Calculated properties

formula & symmetry & theory & remark & result & experimental value \\
\hline
cubic HfRu (100) on top of hexagonal ZnO (101̄0) & - & r2SCAN+rVV10 with HSE06 band edges & this method failed a lab check: a barrier's change between two metals on one substrate & Schottky barrier Φ_n -0.217 eV; Schottky barrier Φ_p 2.74 eV & - \\
cubic SrO (100)/orthorhombic Bi₂TeO₆ (010) stack & - & r2SCAN+rVV10 & - & work of separation W_sep 1.55 J m⁻²; smallest cross-interface atomic separation 2.23 Å; interface dipole barrier -2.87 eV & - \\
WC-type NbN & P-6m2 & r²SCAN & - & mass density 8.17 g/cc; decomposition energy (negative if stable) 6 meV/atom; cohesive energy (E_coh) 6.94 eV/atom; DOS(E_F) 0.08 per eV per atom & NbN (B1 (NaCl), Fm-3m): density = 8.43 g/cm³; NbN (phase not stated): cohesive energy = 7.51 eV per atom \\
antifluorite K₂Te (110) with a cubic NaCl (100) overlayer & - & r2SCAN+rVV10 with HSE06 band edges & - & valence band discontinuity ΔE_v (positive if higher in NaCl) -3.13 eV; conduction band discontinuity ΔE_c (positive if higher in NaCl) 0.775 eV & - \\
yttrium scandate (YScO₃) & R3c, no. 161 & a fit to the RPA's screening (on r2SCAN's bands) & - & range-separation parameter μ 1.45 Å⁻¹ & - \\
In₀.₁₈₇₅Ga₀.₈₁₂₅As₀.₀₆₂₅Sb₀.₉₃₇₅–Al₀.₆₂₅Ga₀.₃₇₅As₀.₀₆₂₅Sb₀.₉₃₇₅ heterointerface grown on GaSb(001) & - & HSE06 with spin–orbit coupling & - & conduction band discontinuity ΔE_c (positive if higher in Al₀.₆₂₅Ga₀.₃₇₅As₀.₀₆₂₅Sb₀.₉₃₇₅) 0.604 eV; valence band discontinuity ΔE_v (positive if higher in In₀.₁₈₇₅Ga₀.₈₁₂₅As₀.₀₆₂₅Sb₀.₉₃₇₅) 0.346 eV; calculated energy gap of In₀.₁₈₇₅Ga₀.₈₁₂₅As₀.₀₆₂₅Sb₀.₉₃₇₅ 0.380 eV; calculated energy gap of Al₀.₆₂₅Ga₀.₃₇₅As₀.₀₆₂₅Sb₀.₉₃₇₅ 1.33 eV & - \\
tetragonal AgGaS₂ (101) with a cubic BaSnO₃ (110) overlayer, fit 2 & - & r2SCAN+rVV10 with HSE06 band edges & - & valence band discontinuity ΔE_v (positive if higher in BaSnO₃) -1.98 eV; conduction band discontinuity ΔE_c (positive if higher in BaSnO₃) -1.67 eV & - \\
R-3m Y2C(0001) on R-3m SrSn2As2(0001) & - & r2SCAN+rVV10 & - & work of separation W_sep 1.31 J m⁻²; smallest cross-interface atomic separation 3.12 Å; contact potential difference V_CPD 0.176 eV & - \\
Ru-doped Cu at 550 K & - & r²SCAN & - & ΔG_seg (bulk → GB) -0.175 eV; E_seg at the most stable site -0.251 eV; volume increase per atom of solute in solid solution 3.06 Å3 & - \\
cubic KMgF₃ (100)/trigonal Ho₂O₂Se (0001) stack & - & r2SCAN+rVV10 & - & work of separation W_sep 0.688 J m⁻²; smallest cross-interface atomic separation 2.10 Å; interface dipole barrier -0.293 eV & - \\
Ir₂Si/Ge (100) interface & - & r2SCAN with HSE06 band edges & - & Schottky barrier Φ_n 0.804 eV; Schottky barrier Φ_p -0.152 eV & - \\
AlGaN (Al fraction 0.625)–AlN heterointerface grown on AlN(101̄0) & - & HSE06 with spin–orbit coupling & this method failed a lab check: barrier for holes & valence band discontinuity ΔE_v (positive if higher in Al₀.₆₂₅Ga₀.₃₇₅N) 0.378 eV & - \\
low-BaSi₂O₅ (100)/cubic AlP (111)A stack & - & r2SCAN+rVV10 & - & work of separation W_sep 0.671 J m⁻²; smallest cross-interface atomic separation 1.86 Å; interface dipole barrier -2.99 eV & - \\
Cs3 Ge9 Na1 & P4, no. 75 & r²SCAN & - & ε_misfit on Si(001) (best match with symmetry retained) 1.8 %; MCIA on the silicon (001) substrate for mismatch up to 2% 59 Å²; misfit strain for the best simple symmetry-preserving match to Si(001) 1.8 %; lattice mismatch strain with Si(001) at the best simple match 1.8 % & - \\
hexagonal Ti (0001)/4H SiC (0001)A stack, fit 3 & - & r2SCAN+rVV10 & this method failed a lab check: work of separation & work of separation W_sep 7.17 J m⁻² & - \\
PtSi on Cd2SeTe(110) & - & r2SCAN with HSE06 band edges & this method failed a lab check: a barrier's change between two contacts on one III–V crystal; this method failed a lab check: a barrier's change between two nitrides or other such compounds on Si or Ge & Schottky barrier Φ_n -0.182 eV; Schottky barrier Φ_p 1.28 eV & - \\